Computed values

Within DFT-LDA, a neutral sulfur-site vacancy (site 2 of 4) in trigonal CdZn5S4Te2 (space group P3m1) (36-atom host supercell) is found to have a computed gap between filled and empty levels of 0.000 eV.